DFT results

Calculations on the initial uptake of tricarbonyl(trimethylenemethane)ruthenium after the inhibitor butylphosphonic acid (100 Pa; a layer with a one-molecule gap in each cell wherever it stays) on amorphous WO3 surface (4.1 OH nm⁻²) representing the native oxide on W compared with the amorphous SiO2 surface (4.1 OH nm⁻²) (precursor at 10 Pa) with transition-state theory on optB88-vdW//r²SCAN+rVV10 (no better than guessing on published processes) (remark: r2SCAN+rVV10 missed its lab check on sticking probabilities; first steps on ideal surfaces, not a film's selectivity; one patch of a glass that a learned potential made; the limits are for a further step that takes 1 s or no time; the reference surface relaxed to a lower form; the slab has a lower form; this approach missed its lab check on selectivity; uptake on SiO2 may be too high; uptake on oxidised W is rough) yield a lower limit of log10 of the uptake rate on oxidized W over that on SiO2 at 250 °C of 8.4, a lower limit of log10 of the uptake rate on oxidized W over that on SiO2 at 350 °C of 5.1, an upper limit of lg(R_W,ox/R_SiO2) at T = 250 °C of 10.5 and an upper limit of lg(R_W,ox/R_SiO2) at T = 350 °C of 9.0.